Simulation summary

[DFT (PBEsol)] eta-TiNi₃(0001) surface (No. 194), 6.2 Å film: work function = 5.07 eV